Computed values

| Crystal | Theory | Remark | Result |
|---|---|---|---|
| the gas-phase reaction SH → S + H | r2SCAN-D4//PBE0-D3(BJ) | not checked against measurements | bond dissociation energy at 298 K (as an enthalpy) 359.3 kJ/mol |
| gas-phase reaction Hf(OMe)4(PMe3) → Hf(OMe)4 + PMe3 | r2SCAN-D4//PBE0-D3(BJ) | not checked against measurements | bond dissociation energy at 298 K (as an enthalpy) 49.6 kJ/mol |
| gas-phase reaction GeH3(iBu) → GeH3 + iBu | ωB97M(2)//PBE0-D3(BJ) | - | bond dissociation energy at 298 K (as an enthalpy) 320.7 kJ/mol |
| the gas-phase reaction TaCl4(OEt) → TaCl4 + OEt | PBE0-D3(BJ) | not checked against measurements | bond dissociation energy at 298 K (as an enthalpy) 374.8 kJ/mol; reaction entropy at a temperature of 298 K and a pressure of 1 bar 185 J/(mol K) |
| gas-phase reaction Y(tBu)Cl2 → YCl2 + tBu | ωB97M-V//PBE0-D3(BJ) | not checked against measurements | bond dissociation energy at 298 K (as an enthalpy) 248.1 kJ/mol; ΔG (298 K, 1 bar) 195 kJ/mol; ΔG (500 K, 1 bar) 158 kJ/mol; ΔG (700 K, 1 bar) 120 kJ/mol |
| the gas-phase reaction SiF3(OtBu) → SiF3 + OtBu | PBE0-D3(BJ) | not checked against measurements | bond dissociation energy at 298 K (as an enthalpy) 506.3 kJ/mol; reaction entropy at a temperature of 298 K and a pressure of 1 bar 181 J/(mol K) |
| gas-phase reaction ZnMe(tBu) → ZnMe + tBu | PBE0-D3(BJ) | the same calculation in ωB97M-V missed its lab check | bond dissociation energy at 298 K (as an enthalpy) 229.8 kJ/mol; reaction entropy at a temperature of 298 K and a pressure of 1 bar 177 J/(mol K) |
| the gas-phase reaction Ga(NMe2)(OiPr)2 → Ga(NMe2)(OiPr) + OiPr | PBE0-D3(BJ) | not checked against measurements | bond dissociation energy at 298 K (as an enthalpy) 356.3 kJ/mol; reaction entropy at a temperature of 298 K and a pressure of 1 bar 195 J/(mol K) |
| gas-phase reaction Ta(NEt)(OH)3 → Ta(NEt)(OH)2 + OH | ωB97M(2)//PBE0-D3(BJ) | not checked against measurements | bond dissociation energy at 298 K (as an enthalpy) 522.3 kJ/mol |
| gas-phase reaction GaMe3(OH2) → GaMe3 + H2O | CCSD(T)//PBE0-D3(BJ) | - | bond dissociation energy at 298 K (as an enthalpy) 37.8 kJ/mol |
| the gas-phase reaction MgCp2(OH2) → MgCp2 + H2O | ωB97M-V//PBE0-D3(BJ) | not checked against measurements | bond dissociation energy at 298 K (as an enthalpy) 24.5 kJ/mol; ΔG (298 K, 1 bar) -7 kJ/mol; ΔG (500 K, 1 bar) -30 kJ/mol; ΔG (700 K, 1 bar) -51 kJ/mol |
| the gas-phase reaction SiCl4(C2H4) → SiCl4 + C2H4 | ωB97M(2)//PBE0-D3(BJ) | not checked against measurements; a ligand is only loosely held | bond dissociation energy at 298 K (as an enthalpy) 3.3 kJ/mol |
| gas-phase reaction SF → S + F | ωB97M-V//PBE0-D3(BJ) | not checked against measurements | bond dissociation energy at 298 K (as an enthalpy) 361.6 kJ/mol; ΔG (298 K, 1 bar) 331 kJ/mol; ΔG (500 K, 1 bar) 310 kJ/mol; ΔG (700 K, 1 bar) 289 kJ/mol |
| the gas-phase reaction Y(OAc)3 → Y(OAc)2 + OAc | r2SCAN-D4//PBE0-D3(BJ) | not checked against measurements; the functionals disagree widely | bond dissociation energy at 298 K (as an enthalpy) 552.6 kJ/mol |
| gas-phase reaction SiCl3(NHiPr) → SiCl3 + NHiPr | CCSD(T)//PBE0-D3(BJ) | not checked against measurements | bond dissociation energy at 298 K (as an enthalpy) 443.3 kJ/mol |
| gas-phase reaction GeMe3(SiH3) → GeMe3 + SiH3 | CCSD(T)//PBE0-D3(BJ) | - | bond dissociation energy at 298 K (as an enthalpy) 309.8 kJ/mol |
| gas-phase reaction SiMe3(NHMe) → SiMe3 + NHMe | r2SCAN-D4//PBE0-D3(BJ) | not checked against measurements | bond dissociation energy at 298 K (as an enthalpy) 389.5 kJ/mol |
| gas-phase reaction GeCl3(OtBu) → GeCl3 + OtBu | PBE0-D3(BJ) | not checked against measurements | bond dissociation energy at 298 K (as an enthalpy) 339.2 kJ/mol; reaction entropy at a temperature of 298 K and a pressure of 1 bar 189 J/(mol K) |
| the gas-phase reaction W(O)Et4 → W(O)Et3 + Et | CCSD(T)//PBE0-D3(BJ) | - | bond dissociation energy at 298 K (as an enthalpy) 188.6 kJ/mol |
| the gas-phase reaction OsO4 → OsO3 + O | ωB97M(2)//PBE0-D3(BJ) | not checked against measurements | bond dissociation energy at 298 K (as an enthalpy) 437.1 kJ/mol |
| gas-phase reaction AsF → As + F | ωB97M(2)//PBE0-D3(BJ) | - | bond dissociation energy at 298 K (as an enthalpy) 406.6 kJ/mol |
| gas-phase reaction Ti(NMe2)3(O2CH) → Ti(NMe2)3 + O2CH | PBE0-D3(BJ) | not checked against measurements | bond dissociation energy at 298 K (as an enthalpy) 457.9 kJ/mol; reaction entropy at a temperature of 298 K and a pressure of 1 bar 182 J/(mol K) |
| gas-phase reaction As(NHtBu)3 → As(NHtBu)2 + NHtBu | ωB97M(2)//PBE0-D3(BJ) | not checked against measurements | bond dissociation energy at 298 K (as an enthalpy) 279.2 kJ/mol |
| the gas-phase reaction AlH2(SiMe3) → AlH2 + SiMe3 | r2SCAN-D4//PBE0-D3(BJ) | not checked against measurements | bond dissociation energy at 298 K (as an enthalpy) 261.3 kJ/mol |